Calculated properties

Formula  Symmetry  Case  Functional  Remark  Principal ¹⁷⁷Hf hyperfine value (smallest in size) [MHz]  Principal ¹⁷⁷Hf hyperfine value (middle in size) [MHz]  Principal ¹⁷⁷Hf hyperfine value (largest in size) [MHz]
monoclinic HfO2  #14  La–C complex (La_{Hf}–C_{O}), charge -2, spin 1/2, on the O site with 4 Hf at a mean 2.20 Å, about C1 symmetry, nucleus: Hf with 6 O at 2.05 to 2.34 Å and 1 C at 2.15 Å, 2.15 Å from the atom with the most spin  HSE06  the isotropic part lacks core polarization  -12.9  -18.0  -19.4